DFT results

According to r2SCAN+rVV10, KPbCoO4 (space group P2/c, no. 13) has an E_form of -1.34 eV per atom. According to HSE06, TlInSn2S4 (space group C2/m, no. 12) has a calculated VBM–CBM gap of 0.92 eV.